Relaxed structures from a DFT study of Mn substituting for Co at the coincidence interface of Si-terminated CoSi2(111) with Ta-terminated WC-type TaN(0001)

They can include metastable forms and reference structures, such as a clean host or a free molecule. Learned potentials proposed many of the starting structures, and made any amorphous part.

A periodic cell (Co34MnN36Si70Ta48), relaxed in r2SCAN with the first 45 atoms held:
189
Lattice="9.3964 3.255 0 -7.5171 6.51 0 -0.1639 0.9145 26.5371" pbc="T T T"
Si 1.687 0.742 0.128
Si -0.131 4.011 0.103
Si 3.576 4.045 0.129
Si 7.318 3.988 0.099
Si -3.946 4.058 0.101
Si -2.024 7.272 0.135
Si 1.707 7.274 0.096
N 1.868 2.199 21.622
N -0.972 2.737 21.575
N 6.531 3.838 21.599
N 3.727 4.382 21.619
N 0.939 4.903 21.608
N -1.88 5.462 21.583
N -4.708 6.033 21.604
N 5.61 6.568 21.572
N -2.832 8.194 21.626
N 2.803 7.103 21.67
N -0.011 7.632 21.677
N 1.852 9.805 21.669
Ta 0.573 3.221 23.025
Ta 5.259 4.99 23.018
Ta -3.072 6.56 23.031
Ta -2.212 3.837 23.082
Ta 8.086 4.396 23.073
Ta 2.438 5.461 23.113
Ta -0.325 5.97 23.085
Ta -5.94 7.055 23.11
Ta 4.397 7.661 23.074
Ta -1.253 8.77 23.114
Ta 3.425 2.756 23.169
Ta 1.547 8.18 23.328
Si 5.187 3.729 25.204
Si 1.699 3.808 25.207
Si 3.328 7.011 25.234
Si -0.369 7.232 25.238
Si -4.138 7.261 25.209
Si 1.672 10.322 25.232
Si -2.219 3.852 25.54
Co -0.35 2.758 25.626
Co -2.204 6.015 25.647
Co 5.301 6.028 25.629
Co -5.937 5.936 25.697
Co 1.456 6.027 25.702
Co -0.284 9.345 25.703
Co 3.421 2.764 26.134
Si -0.184 1.8 1.575
Si -2.046 5.067 1.582
Si 1.696 5.064 1.59
Si 5.457 5.074 1.578
Si -0.169 8.324 1.592
Si 3.579 8.313 1.586
Si 3.577 1.79 1.794
Co -3.933 3.975 2.346
Co -0.178 3.962 2.349
Co 7.333 3.979 2.347
Co 1.659 0.694 2.385
Co 3.584 4.004 2.384
Co -2.021 7.208 2.394
Co 1.702 7.222 2.356
Si -2.061 2.882 3.145
Si 1.693 2.879 3.163
Si 5.469 2.883 3.169
Si -3.939 6.125 3.164
Si -0.155 6.113 3.168
Si 3.585 6.159 3.156
Si 1.671 9.373 3.169
Si -3.946 3.924 4.666
Si -0.185 3.916 4.671
Si 3.582 3.913 4.697
Si 7.329 3.917 4.669
Si -5.835 7.165 4.689
Si -2.059 7.164 4.703
Si 1.695 7.165 4.68
Co -2.075 2.833 5.437
Co 1.698 2.825 5.453
Co 5.466 2.819 5.466
Co -3.952 6.083 5.452
Co -0.179 6.072 5.464
Co 3.581 6.078 5.45
Co 1.679 9.323 5.46
Si -0.195 1.738 6.176
Si 3.578 1.736 6.222
Si -2.068 4.99 6.221
Si 1.7 4.988 6.23
Si 5.457 4.985 6.234
Si 3.568 8.238 6.223
Si -0.185 8.227 6.259
Si -2.1 2.788 7.735
Si 1.688 2.781 7.743
Si -3.952 6.034 7.743
Si 3.581 6.005 7.745
Si 5.477 2.773 7.757
Si -0.198 6.023 7.766
Si 1.681 9.231 7.753
Co -0.241 1.659 8.46
Co 3.603 1.7 8.538
Co -2.1 4.945 8.535
Co 1.699 4.956 8.543
Co 3.579 8.142 8.543
Co 5.452 4.929 8.563
Co -0.19 8.167 8.594
Si -5.844 7.107 9.113
Si -0.201 3.829 9.219
Si 7.31 3.807 9.345
Si 3.565 3.85 9.324
Si -3.944 3.83 9.356
Si -2.059 7.087 9.368
Si 1.695 7.099 9.396
Si -0.232 1.593 10.711
Si 3.585 1.639 10.784
Si -2.093 4.883 10.787
Si 1.716 4.886 10.798
Si 5.463 4.88 10.822
Si 3.559 8.128 10.809
Si -0.168 8.113 10.868
Co -5.825 7.077 11.316
Co -0.208 3.729 11.48
Co 3.533 3.871 11.748
Co 7.21 3.705 11.85
Co -3.835 3.755 11.817
Co -2.035 6.983 11.847
Si -0.099 5.822 12.014
Mn 1.721 7.124 12.007
Si -1.965 2.592 12.196
Si 1.687 2.6 12.22
Si 5.268 2.696 12.212
Si -4.113 5.989 12.239
Si 3.652 6.034 12.157
Si 1.797 9.434 12.274
Ta 5.319 4.941 14.126
Ta 3.427 2.809 14.315
Ta -2.216 3.913 14.346
Ta 2.422 5.465 14.335
Ta -5.941 7.136 14.263
Ta 4.38 7.665 14.282
Ta 0.542 3.361 14.368
Ta 8.138 4.389 14.354
Ta -0.335 6.091 14.426
Ta -3.095 6.627 14.432
Ta 1.555 8.186 14.44
Ta -1.211 8.724 14.406
N 5.611 6.579 15.747
N 1.859 2.247 15.783
N -0.977 2.786 15.823
N 6.572 3.879 15.788
N 3.749 4.412 15.757
N -4.711 6.035 15.795
N 2.805 7.101 15.823
N -2.822 8.236 15.847
N 1.877 9.843 15.823
N 0.917 4.951 15.853
N -1.904 5.505 15.88
N 0.002 7.666 15.908
Ta 5.307 4.95 17.212
Ta -5.965 7.118 17.249
Ta 4.366 7.655 17.241
Ta 3.43 2.781 17.251
Ta 0.609 3.316 17.263
Ta -2.216 3.86 17.257
Ta 8.129 4.408 17.261
Ta 2.497 5.486 17.261
Ta -0.329 6.031 17.303
Ta -3.154 6.579 17.283
Ta 1.56 8.203 17.304
Ta -1.267 8.753 17.288
N 1.867 2.223 18.712
N -0.961 2.765 18.711
N 6.556 3.861 18.707
N 3.742 4.398 18.704
N 0.929 4.937 18.723
N -1.895 5.48 18.725
N -4.721 6.024 18.711
N 5.614 6.567 18.695
N 2.805 7.11 18.734
N -2.837 8.205 18.728
N 1.865 9.823 18.733
N -0.01 7.656 18.752
Ta 5.301 4.933 20.145
Ta 3.427 2.764 20.181
Ta 0.612 3.3 20.159
Ta -2.212 3.846 20.154
Ta 8.12 4.382 20.171
Ta 2.491 5.477 20.184
Ta -0.321 6.017 20.189
Ta -3.149 6.565 20.166
Ta -5.971 7.103 20.181
Ta 4.363 7.653 20.168
Ta 1.55 8.188 20.235
Ta -1.27 8.73 20.191

A periodic cell (Co34MnN36Si70Ta48, net moment 1.5 μB), relaxed in r2SCAN with the first 45 atoms held:
189
Lattice="9.3964 3.255 0 -7.5171 6.51 0 -0.1639 0.9145 26.5371" pbc="T T T"
Si 1.687 0.742 0.128
Si -0.131 4.011 0.103
Si 3.576 4.045 0.129
Si 7.318 3.988 0.099
Si -3.946 4.058 0.101
Si -2.024 7.272 0.135
Si 1.707 7.274 0.096
N 1.868 2.199 21.622
N -0.972 2.737 21.575
N 6.531 3.838 21.599
N 3.727 4.382 21.619
N 0.939 4.903 21.608
N -1.88 5.462 21.583
N -4.708 6.033 21.604
N 5.61 6.568 21.572
N -2.832 8.194 21.626
N 2.803 7.103 21.67
N -0.011 7.632 21.677
N 1.852 9.805 21.669
Ta 0.573 3.221 23.025
Ta 5.259 4.99 23.018
Ta -3.072 6.56 23.031
Ta -2.212 3.837 23.082
Ta 8.086 4.396 23.073
Ta 2.438 5.461 23.113
Ta -0.325 5.97 23.085
Ta -5.94 7.055 23.11
Ta 4.397 7.661 23.074
Ta -1.253 8.77 23.114
Ta 3.425 2.756 23.169
Ta 1.547 8.18 23.328
Si 5.187 3.729 25.204
Si 1.699 3.808 25.207
Si 3.328 7.011 25.234
Si -0.369 7.232 25.238
Si -4.138 7.261 25.209
Si 1.672 10.322 25.232
Si -2.219 3.852 25.54
Co -0.35 2.758 25.626
Co -2.204 6.015 25.647
Co 5.301 6.028 25.629
Co -5.937 5.936 25.697
Co 1.456 6.027 25.702
Co -0.284 9.345 25.703
Co 3.421 2.764 26.134
Si -0.172 1.841 1.573
Si -5.804 5.099 1.583
Si -2.034 5.108 1.58
Si 1.705 5.108 1.587
Si 5.465 5.116 1.574
Si -0.158 8.367 1.587
Si 3.596 1.851 1.791
Co -3.917 4.024 2.343
Co -0.167 4.011 2.348
Co 7.346 4.029 2.344
Co 1.715 7.275 2.35
Co 1.68 0.746 2.377
Co 3.593 4.059 2.382
Co -2.005 7.259 2.386
Si -2.045 2.938 3.15
Si 1.707 2.936 3.159
Si 5.483 2.944 3.159
Si -3.919 6.183 3.152
Si -0.139 6.17 3.158
Si 3.599 6.218 3.151
Si 1.688 9.435 3.157
Si -3.914 4.023 4.662
Si -0.158 4.018 4.669
Si 3.6 4.02 4.688
Si 7.356 4.029 4.664
Si -5.803 7.274 4.68
Si -2.028 7.281 4.69
Si 1.719 7.275 4.67
Co -2.04 2.942 5.449
Co 1.722 2.93 5.449
Co 5.488 2.945 5.449
Co -3.91 6.199 5.435
Co 3.603 6.189 5.437
Co 1.71 9.448 5.445
Co -0.153 6.186 5.451
Si -0.164 1.854 6.209
Si 3.61 1.856 6.214
Si -2.032 5.11 6.219
Si 1.725 5.104 6.212
Si 5.483 5.112 6.231
Si -0.158 8.358 6.222
Si 3.604 8.364 6.165
Si 1.722 2.934 7.737
Si -2.057 2.952 7.739
Si 5.504 2.962 7.738
Si -3.87 6.22 7.721
Si -0.149 6.181 7.748
Si 3.609 6.167 7.727
Si 1.719 9.444 7.734
Co 3.659 8.342 8.443
Co -0.196 1.871 8.533
Co 3.649 1.887 8.532
Co -2.027 5.109 8.538
Co 1.735 5.087 8.521
Co -0.168 8.351 8.536
Co 5.48 5.116 8.567
Si -5.782 7.273 9.105
Si 1.76 7.282 9.2
Si -3.88 4.025 9.329
Si -0.152 4.044 9.331
Si 3.603 4.034 9.341
Si 7.348 4.004 9.314
Si -2.034 7.268 9.364
Si 3.682 8.377 10.685
Si -0.201 1.892 10.775
Si 3.597 1.859 10.788
Si -2.02 5.114 10.78
Si 1.734 5.121 10.774
Si 5.482 5.123 10.826
Si -0.157 8.358 10.779
Co -5.848 7.315 11.312
Co 1.857 7.353 11.46
Co 7.262 3.921 11.749
Co -0.172 4.134 11.78
Co 3.547 4.126 11.805
Co -3.772 3.991 11.867
Mn -2.099 7.17 11.986
Si 0.079 6.395 12.127
Si 1.716 2.845 12.22
Si 5.32 2.946 12.167
Si 3.668 6.308 12.165
Si 1.803 9.534 12.224
Si -1.92 2.765 12.25
Si -4.25 6.199 12.296
Ta 5.324 4.935 14.138
Ta 3.439 2.782 14.293
Ta 8.121 4.357 14.337
Ta 2.453 5.452 14.302
Ta -5.967 7.12 14.273
Ta 4.381 7.666 14.349
Ta 0.542 3.309 14.412
Ta -2.218 3.9 14.42
Ta 1.55 8.11 14.351
Ta -1.216 8.682 14.368
Ta -0.387 5.979 14.461
Ta -3.117 6.573 14.467
N 3.743 4.385 15.739
N 1.865 2.223 15.793
N -0.988 2.745 15.845
N 6.554 3.847 15.774
N -4.731 6.019 15.829
N 5.599 6.559 15.792
N 2.799 7.074 15.813
N -2.822 8.198 15.845
N 1.863 9.792 15.792
N 0.92 4.909 15.867
N -1.915 5.477 15.924
N -0.01 7.626 15.87
Ta 3.429 2.759 17.248
Ta 5.299 4.925 17.217
Ta 0.607 3.289 17.278
Ta -2.222 3.832 17.286
Ta 8.12 4.377 17.257
Ta 2.489 5.463 17.257
Ta -0.328 6.008 17.312
Ta -3.161 6.561 17.301
Ta -5.976 7.095 17.253
Ta 4.354 7.635 17.261
Ta 1.549 8.178 17.28
Ta -1.271 8.73 17.275
N 1.866 2.207 18.716
N -0.964 2.744 18.72
N 6.552 3.842 18.705
N 3.738 4.382 18.704
N 0.929 4.922 18.728
N -1.897 5.466 18.736
N -4.729 6.011 18.721
N 5.607 6.549 18.705
N 2.795 7.095 18.731
N -0.012 7.643 18.745
N -2.839 8.193 18.728
N 1.858 9.802 18.727
Ta 5.298 4.923 20.147
Ta 3.425 2.756 20.182
Ta 0.611 3.291 20.164
Ta -2.215 3.837 20.162
Ta 8.117 4.372 20.171
Ta 2.49 5.469 20.184
Ta -0.322 6.01 20.191
Ta -3.151 6.558 20.171
Ta -5.975 7.094 20.183
Ta 4.358 7.644 20.173
Ta 1.547 8.18 20.231
Ta -1.271 8.722 20.189

A periodic cell (Co34MnN36Si70Ta48, net moment 2.2 μB), relaxed in r2SCAN with the first 45 atoms held:
189
Lattice="9.3964 3.255 0 -7.5171 6.51 0 -0.1639 0.9145 26.5371" pbc="T T T"
Si 1.687 0.742 0.128
Si -0.131 4.011 0.103
Si 3.576 4.045 0.129
Si 7.318 3.988 0.099
Si -3.946 4.058 0.101
Si -2.024 7.272 0.135
Si 1.707 7.274 0.096
N 1.868 2.199 21.622
N -0.972 2.737 21.575
N 6.531 3.838 21.599
N 3.727 4.382 21.619
N 0.939 4.903 21.608
N -1.88 5.462 21.583
N -4.708 6.033 21.604
N 5.61 6.568 21.572
N -2.832 8.194 21.626
N 2.803 7.103 21.67
N -0.011 7.632 21.677
N 1.852 9.805 21.669
Ta 0.573 3.221 23.025
Ta 5.259 4.99 23.018
Ta -3.072 6.56 23.031
Ta -2.212 3.837 23.082
Ta 8.086 4.396 23.073
Ta 2.438 5.461 23.113
Ta -0.325 5.97 23.085
Ta -5.94 7.055 23.11
Ta 4.397 7.661 23.074
Ta -1.253 8.77 23.114
Ta 3.425 2.756 23.169
Ta 1.547 8.18 23.328
Si 5.187 3.729 25.204
Si 1.699 3.808 25.207
Si 3.328 7.011 25.234
Si -0.369 7.232 25.238
Si -4.138 7.261 25.209
Si 1.672 10.322 25.232
Si -2.219 3.852 25.54
Co -0.35 2.758 25.626
Co -2.204 6.015 25.647
Co 5.301 6.028 25.629
Co -5.937 5.936 25.697
Co 1.456 6.027 25.702
Co -0.284 9.345 25.703
Co 3.421 2.764 26.134
Si -0.178 1.848 1.571
Si -5.811 5.105 1.583
Si -2.042 5.113 1.579
Si 1.698 5.114 1.587
Si 5.458 5.122 1.573
Si -0.164 8.373 1.586
Si 3.585 1.86 1.79
Co -3.925 4.03 2.343
Co -0.176 4.018 2.345
Co 7.338 4.037 2.341
Co 1.707 7.284 2.349
Co 1.671 0.754 2.376
Co 3.584 4.067 2.382
Co -2.015 7.266 2.383
Si -2.054 2.946 3.148
Si -3.929 6.191 3.147
Si 1.696 2.946 3.16
Si 5.473 2.953 3.151
Si -0.149 6.179 3.153
Si 3.589 6.226 3.152
Si 1.679 9.445 3.156
Si 1.697 0.783 4.678
Si -3.934 4.038 4.66
Si -0.177 4.034 4.665
Si 3.579 4.038 4.686
Si 7.338 4.046 4.66
Si -2.047 7.297 4.686
Si 1.703 7.294 4.668
Co -2.06 2.958 5.445
Co 5.467 2.962 5.437
Co -3.93 6.215 5.429
Co -0.169 6.204 5.443
Co 3.581 6.205 5.441
Co 1.692 9.47 5.444
Co 1.699 2.949 5.45
Si -0.186 1.875 6.215
Si 3.588 1.876 6.205
Si -2.052 5.128 6.208
Si 1.703 5.122 6.216
Si 5.462 5.128 6.225
Si -0.177 8.378 6.209
Si 3.583 8.382 6.16
Si -2.087 2.978 7.736
Si 1.693 2.96 7.739
Si 5.475 2.981 7.719
Si -3.903 6.248 7.708
Si -0.178 6.209 7.736
Si 3.578 6.187 7.729
Si 1.699 9.475 7.731
Co 3.638 8.37 8.441
Co -0.229 1.904 8.546
Co 3.62 1.91 8.522
Co -2.063 5.143 8.527
Co 1.693 5.116 8.533
Co -0.191 8.384 8.517
Co 5.448 5.123 8.56
Si -5.816 7.303 9.11
Si 1.736 7.314 9.185
Si -3.911 4.034 9.309
Si 7.32 4.034 9.309
Si -0.192 4.075 9.347
Si 3.559 4.058 9.334
Si -2.055 7.308 9.32
Si -2.094 5.184 10.746
Si -0.183 8.398 10.741
Si 3.684 8.406 10.683
Si -0.232 1.916 10.794
Si 3.568 1.876 10.766
Si 5.445 5.114 10.818
Si 1.68 5.162 10.796
Co -5.852 7.336 11.322
Co 1.848 7.407 11.438
Co 7.224 3.899 11.772
Co -3.804 3.999 11.813
Co 3.52 4.114 11.805
Co -2.098 7.21 11.861
Mn -0.278 4.242 11.995
Si 3.637 6.314 12.147
Si -2.02 2.727 12.246
Si 5.29 2.921 12.171
Si 0.065 6.575 12.211
Si 1.797 9.56 12.228
Si 1.704 2.844 12.253
Si -4.196 6.224 12.261
Ta 5.325 4.94 14.136
Ta 3.444 2.779 14.308
Ta 8.128 4.35 14.333
Ta 2.452 5.442 14.297
Ta -5.952 7.114 14.272
Ta 4.39 7.663 14.333
Ta 1.554 8.107 14.343
Ta -2.207 3.892 14.425
Ta -1.213 8.677 14.353
Ta 0.56 3.29 14.455
Ta -0.391 5.952 14.482
Ta -3.099 6.573 14.46
N 3.742 4.384 15.742
N 1.879 2.211 15.811
N 6.559 3.842 15.766
N -4.716 6.018 15.819
N 5.597 6.552 15.789
N 2.806 7.069 15.803
N -2.816 8.197 15.845
N 1.869 9.788 15.789
N -0.983 2.739 15.858
N 0.92 4.908 15.88
N -1.912 5.464 15.927
N -0.002 7.624 15.865
Ta 5.302 4.921 17.216
Ta 3.434 2.755 17.254
Ta 0.611 3.285 17.291
Ta -2.221 3.827 17.289
Ta 8.124 4.372 17.258
Ta 2.492 5.463 17.258
Ta -0.325 6.007 17.318
Ta -3.156 6.557 17.3
Ta -5.97 7.09 17.255
Ta 4.358 7.632 17.256
Ta 1.554 8.175 17.276
Ta -1.267 8.726 17.272
N 1.87 2.202 18.72
N -0.964 2.74 18.723
N 6.554 3.839 18.704
N 3.741 4.38 18.704
N 0.932 4.921 18.732
N -1.896 5.463 18.738
N -4.725 6.008 18.719
N 5.608 6.546 18.704
N 2.798 7.093 18.73
N -0.009 7.642 18.745
N -2.835 8.19 18.728
N 1.861 9.799 18.727
Ta 5.299 4.922 20.147
Ta 3.427 2.755 20.184
Ta 0.612 3.289 20.167
Ta -2.214 3.836 20.163
Ta 8.119 4.37 20.172
Ta 2.491 5.468 20.185
Ta -0.32 6.009 20.193
Ta -3.15 6.557 20.172
Ta -5.973 7.092 20.184
Ta 4.36 7.643 20.172
Ta 1.549 8.179 20.231
Ta -1.27 8.721 20.189

A periodic cell (Co34MnN36Si70Ta48, net moment 0.3 μB), relaxed in r2SCAN with the first 45 atoms held:
189
Lattice="9.3964 3.255 0 -7.5171 6.51 0 -0.1639 0.9145 26.5371" pbc="T T T"
Si 1.687 0.742 0.128
Si -0.131 4.011 0.103
Si 3.576 4.045 0.129
Si 7.318 3.988 0.099
Si -3.946 4.058 0.101
Si -2.024 7.272 0.135
Si 1.707 7.274 0.096
N 1.868 2.199 21.622
N -0.972 2.737 21.575
N 6.531 3.838 21.599
N 3.727 4.382 21.619
N 0.939 4.903 21.608
N -1.88 5.462 21.583
N -4.708 6.033 21.604
N 5.61 6.568 21.572
N -2.832 8.194 21.626
N 2.803 7.103 21.67
N -0.011 7.632 21.677
N 1.852 9.805 21.669
Ta 0.573 3.221 23.025
Ta 5.259 4.99 23.018
Ta -3.072 6.56 23.031
Ta -2.212 3.837 23.082
Ta 8.086 4.396 23.073
Ta 2.438 5.461 23.113
Ta -0.325 5.97 23.085
Ta -5.94 7.055 23.11
Ta 4.397 7.661 23.074
Ta -1.253 8.77 23.114
Ta 3.425 2.756 23.169
Ta 1.547 8.18 23.328
Si 5.187 3.729 25.204
Si 1.699 3.808 25.207
Si 3.328 7.011 25.234
Si -0.369 7.232 25.238
Si -4.138 7.261 25.209
Si 1.672 10.322 25.232
Si -2.219 3.852 25.54
Co -0.35 2.758 25.626
Co -2.204 6.015 25.647
Co 5.301 6.028 25.629
Co -5.937 5.936 25.697
Co 1.456 6.027 25.702
Co -0.284 9.345 25.703
Co 3.421 2.764 26.134
Si -0.198 1.901 1.577
Si -5.83 5.158 1.588
Si -2.063 5.171 1.586
Si 1.679 5.174 1.588
Si 5.438 5.183 1.579
Si -0.189 8.431 1.592
Si 3.558 1.942 1.793
Co -0.198 4.085 2.347
Co 7.313 4.104 2.349
Co 1.651 0.819 2.383
Co -3.947 4.103 2.353
Co 3.562 4.148 2.391
Co -2.048 7.337 2.387
Co 1.682 7.353 2.352
Si -0.178 6.259 3.15
Si -2.08 3.027 3.155
Si 1.672 3.027 3.157
Si 5.443 3.036 3.162
Si -3.957 6.277 3.171
Si 3.562 6.315 3.171
Si 1.652 9.526 3.163
Si 1.651 0.929 4.694
Si -3.984 4.192 4.679
Si -0.225 4.175 4.67
Si 3.528 4.203 4.697
Si 7.288 4.193 4.674
Si -2.111 7.446 4.697
Si 1.648 7.44 4.674
Co 1.654 3.106 5.444
Co -0.234 6.352 5.436
Co -2.107 3.121 5.457
Co 5.403 3.124 5.452
Co -3.987 6.374 5.471
Co 3.526 6.385 5.463
Co 1.644 9.624 5.455
Si -0.232 2.043 6.22
Si 3.525 2.048 6.244
Si -5.87 5.307 6.227
Si -2.115 5.298 6.245
Si 1.647 5.289 6.207
Si 5.406 5.307 6.221
Si -0.237 8.54 6.188
Si 1.619 3.176 7.735
Si 5.355 3.226 7.742
Si -0.266 6.421 7.728
Si -2.149 3.224 7.758
Si -3.996 6.484 7.765
Si 3.503 6.466 7.752
Si 1.616 9.724 7.75
Co -0.278 2.154 8.54
Co 1.619 5.339 8.514
Co -5.864 5.413 8.547
Co 5.372 5.404 8.538
Co -0.312 8.609 8.474
Co 3.498 2.154 8.577
Co -2.14 5.393 8.585
Si 1.612 7.552 9.112
Si 7.247 4.282 9.247
Si 1.601 1.092 9.34
Si 3.508 4.335 9.342
Si -4.006 4.321 9.364
Si -0.272 4.327 9.364
Si -2.175 7.558 9.359
Si -0.328 8.675 10.713
Si -0.286 2.2 10.777
Si 3.441 2.22 10.834
Si -5.875 5.528 10.79
Si -2.155 5.46 10.847
Si 1.607 5.495 10.757
Si 5.382 5.465 10.788
Co 1.642 7.672 11.314
Co 7.216 4.244 11.571
Co -3.924 4.318 11.849
Co 3.566 4.492 11.796
Mn 1.538 1.332 11.858
Co -0.335 4.522 11.888
Co -2.286 7.586 11.878
Si 5.335 3.248 12.136
Si -2.054 3.045 12.169
Si 1.671 3.533 12.17
Si 3.412 6.687 12.222
Si -0.148 6.817 12.225
Si 1.632 9.689 12.229
Si -4.258 6.519 12.27
Ta 3.445 2.665 14.161
Ta 5.349 4.908 14.214
Ta 8.122 4.342 14.303
Ta 2.517 5.353 14.306
Ta -5.977 7.013 14.333
Ta 1.563 8.043 14.3
Ta -1.226 8.628 14.314
Ta 0.55 3.204 14.384
Ta -2.183 3.857 14.449
Ta -3.08 6.475 14.443
Ta 4.413 7.622 14.399
Ta -0.327 5.887 14.479
N 3.763 4.322 15.723
N 1.886 2.152 15.768
N 6.557 3.803 15.765
N 5.622 6.514 15.837
N 2.82 7.022 15.802
N 0.005 7.581 15.833
N -2.801 8.142 15.795
N 1.85 9.744 15.794
N -0.964 2.7 15.859
N 0.945 4.847 15.855
N -1.876 5.432 15.928
N -4.695 5.976 15.851
Ta 3.442 2.717 17.218
Ta 5.312 4.883 17.225
Ta 0.625 3.248 17.27
Ta -2.206 3.797 17.297
Ta 8.13 4.335 17.252
Ta 2.502 5.421 17.253
Ta -0.31 5.975 17.309
Ta -3.142 6.526 17.294
Ta -5.963 7.055 17.258
Ta 4.369 7.599 17.275
Ta 1.558 8.14 17.265
Ta -1.259 8.693 17.251
N 1.878 2.181 18.708
N -0.951 2.716 18.718
N 6.56 3.811 18.703
N 3.746 4.349 18.698
N 0.94 4.894 18.725
N -1.887 5.444 18.737
N -4.716 5.988 18.724
N 5.617 6.522 18.713
N 2.801 7.068 18.728
N -0.004 7.619 18.736
N -2.83 8.169 18.713
N 1.864 9.774 18.724
Ta 5.302 4.907 20.147
Ta 3.431 2.742 20.175
Ta 0.617 3.276 20.162
Ta -2.209 3.824 20.164
Ta 8.122 4.357 20.17
Ta 2.494 5.454 20.181
Ta -0.316 5.997 20.189
Ta -3.146 6.546 20.169
Ta -5.97 7.081 20.182
Ta 4.362 7.631 20.176
Ta 1.551 8.166 20.227
Ta -1.267 8.708 20.182

A slab (Co34MnN36Si70Ta48), relaxed in r2SCAN with the first 45 atoms held:
189
Lattice="9.3964 3.255 0 -7.5171 6.51 0 0 0 37.41" pbc="T T F"
N -0.974 2.744 13.722
N -3.788 3.32 13.722
N 6.529 3.841 13.749
N 0.934 4.908 13.749
N -1.882 5.469 13.722
N -4.71 6.039 13.749
N -0.03 0.044 13.817
N 4.682 1.687 13.768
N 1.865 2.205 13.768
N 3.722 4.386 13.768
N 2.799 7.108 13.817
N -0.016 7.635 13.817
Ta -1.312 1.146 15.223
Ta 0.571 3.227 15.17
Ta -2.215 3.844 15.227
Ta -5.002 4.412 15.223
Ta 5.255 4.995 15.17
Ta -0.329 5.974 15.223
Ta -3.073 6.565 15.17
Ta 1.574 0.55 15.258
Ta 6.261 2.263 15.258
Ta 3.423 2.759 15.314
Ta 2.434 5.465 15.258
Ta 1.544 8.184 15.473
Si -0.207 0.553 17.38
Si 5.188 3.728 17.352
Si 1.702 3.803 17.352
Si 3.328 7.006 17.38
Si -0.368 7.228 17.38
Si -4.138 7.257 17.352
Si -2.215 3.844 17.686
Co -0.345 2.753 17.779
Co 7.234 2.831 17.846
Co -5.937 5.933 17.846
Co -2.204 6.009 17.779
Co 1.456 6.023 17.846
Co 5.302 6.026 17.779
Co 3.423 2.759 18.279
Si 1.526 1.652 18.813
Si -0.294 4.922 18.784
Si 7.155 4.897 18.784
Si -4.108 4.968 18.784
Si 3.413 4.956 18.813
Si -2.187 8.18 18.813
Si 1.544 8.184 18.778
Ta 1.543 0.589 6.506
Ta -1.275 1.131 6.505
Ta 6.243 2.217 6.506
Ta 3.423 2.76 6.504
Ta 0.604 3.302 6.502
Ta -2.215 3.845 6.5
Ta -5.035 4.388 6.505
Ta 5.302 4.929 6.502
Ta 2.483 5.473 6.506
Ta -0.335 6.016 6.505
Ta -3.155 6.558 6.502
Ta 1.544 8.185 6.511
N -0.022 0.045 7.985
N 4.677 1.676 7.98
N 1.858 2.216 7.98
N -0.962 2.758 7.977
N -3.782 3.303 7.977
N 6.555 3.844 7.98
N 3.735 4.387 7.98
N 0.918 4.93 7.98
N -1.901 5.473 7.977
N -4.721 6.015 7.98
N 2.795 7.101 7.985
N -0.02 7.643 7.985
Ta 1.543 0.589 9.412
Ta -1.275 1.13 9.409
Ta 6.243 2.216 9.412
Ta 3.423 2.759 9.409
Ta 0.605 3.301 9.405
Ta -2.215 3.844 9.401
Ta -5.036 4.388 9.409
Ta 5.301 4.929 9.405
Ta 2.483 5.473 9.412
Ta -0.334 6.016 9.409
Ta -3.154 6.558 9.405
Ta 1.544 8.184 9.424
N -0.024 0.041 10.88
N 4.678 1.679 10.866
N 1.86 2.213 10.866
N -0.964 2.755 10.858
N -3.784 3.306 10.857
N 6.554 3.842 10.863
N 3.732 4.386 10.866
N 0.92 4.93 10.862
N -1.897 5.473 10.857
N -4.722 6.017 10.863
N 2.793 7.104 10.88
N -0.017 7.643 10.88
Ta 1.541 0.589 12.331
Ta -1.28 1.123 12.32
Ta 6.244 2.214 12.331
Ta 3.423 2.759 12.331
Ta 0.607 3.297 12.304
Ta -2.215 3.844 12.299
Ta -5.039 4.396 12.32
Ta 5.297 4.929 12.304
Ta 2.485 5.475 12.331
Ta -0.325 6.014 12.321
Ta -3.152 6.562 12.304
Ta 1.544 8.184 12.376
Si -0.341 2.749 20.259
Si 7.189 2.763 20.267
Si -5.971 6.005 20.267
Si -2.202 6.014 20.259
Si 1.539 6.016 20.27
Si 5.297 6.024 20.259
Si 3.425 2.759 20.474
Co -4.086 4.933 21.03
Co -0.336 4.919 21.032
Co 7.172 4.935 21.031
Co 1.545 8.181 21.035
Co 1.509 1.653 21.067
Co 3.425 4.969 21.071
Co -2.178 8.164 21.07
Si -0.365 0.577 21.826
Si -2.216 3.844 21.831
Si 1.537 3.846 21.843
Si -4.092 7.092 21.844
Si -0.311 7.079 21.844
Si 3.429 7.128 21.841
Si 5.307 3.848 21.854
Si 1.547 1.675 23.371
Si -4.082 4.931 23.351
Si -0.328 4.934 23.353
Si 3.43 4.934 23.38
Si 7.174 4.928 23.351
Si -2.21 8.178 23.378
Si 1.548 8.18 23.352
Co -0.343 0.585 24.109
Co -2.207 3.845 24.13
Co 1.55 3.843 24.134
Co -4.091 7.101 24.137
Co -0.328 7.099 24.139
Co 3.435 7.109 24.134
Co 5.301 3.833 24.154
Si -0.335 2.765 24.886
Si 3.425 2.755 24.92
Si 7.177 2.751 24.91
Si -5.965 6.013 24.892
Si -2.21 6.012 24.889
Si 1.552 6.015 24.888
Si 5.31 6.013 24.884
Si -0.329 0.592 26.35
Si 1.542 3.838 26.42
Si -2.204 3.854 26.432
Si -4.088 7.073 26.426
Si -0.335 7.106 26.439
Si 3.424 7.102 26.429
Si 5.3 3.826 26.453
Co -0.33 2.74 27.202
Co 3.418 2.739 27.25
Co 7.226 2.781 27.238
Co -5.992 6.015 27.206
Co -2.205 6.02 27.199
Co 1.548 5.991 27.19
Co 5.295 6.021 27.185
Si 1.586 1.69 27.905
Si -4.094 4.931 27.964
Si -0.336 4.921 27.967
Si 3.438 4.926 27.98
Si 7.127 4.983 27.964
Si 1.558 8.098 27.968
Si -2.191 8.184 27.984
Mn -0.278 0.616 28.759
Si 7.123 2.718 29.536
Si -0.335 2.803 29.513
Si -5.95 5.979 29.527
Si -2.196 6.002 29.502
Si 1.545 6.002 29.503
Si 5.301 6.022 29.506
Si 3.385 2.718 29.556
Co -0.324 4.873 30.29
Co 3.441 4.894 30.276
Co 7.214 4.949 30.258
Co -4.139 4.961 30.282
Co -2.228 8.179 30.29
Co 1.546 8.183 30.262
Si -2.284 3.868 30.921
Si 1.582 3.936 30.937
Si 5.334 3.868 30.902
Si 3.405 7.035 30.907
Si -4.007 7.069 30.94
Si -0.338 7.062 30.926
Si 8.805 3.689 31.179
